{"compound": "the aqueous cleavage of the Si-O bond of Si(OH)2F-OH by HF", "system": "3 further explicit waters, etchant at 1 mol/L, an alternative to the lowest path found, associative path", "method": "ωB97M-V/C-PCM//B3LYP-D4", "remark": "this method missed its lab check", "overall free-energy barrier ΔG‡ (25 °C, largest climb from the reactants or any earlier minimum) [kJ/mol]": 52.5}
{"compound": "twin boundary on the (110) plane of β-Ga2O3", "method": "r2SCAN", "remark": "not checked against measurements; a lower structure may exist", "separation energy per unit area with respect to the crystal's relaxed free surfaces [J m-2]": 2.28}
{"compound": "hydroxylated α-Al2O3(0001), with 15.3 bridging OH per nm²", "system": "Al atom (bonded to 3 F, and to O of the surface) of intact adsorbed AlF3, coverage 0.73 per nm²", "method": "HSE06 ΔSCF on r²SCAN+rVV10 geometries", "remark": "not checked against measurements", "Al 2p3/2 chemical shift referenced to the aluminum atom bonded to 3 F in the free AlF3 molecule [eV]": -4.12}
{"compound": "third transition state in the aqueous cleavage of the Ge-O bond of Ge(OH)3-OGe(OH)3 (a cluster model of GeO2) by NH2OH (by its O)", "system": "3 further explicit waters, etchant at 1 mol/L, associative path; at this point: Ge-O breaks", "method": "B3LYP-D4/C-PCM", "length of the Ge–O bond to the leaving group [Å]": 2.482, "magnitude of the imaginary wavenumber [cm-1]": 49}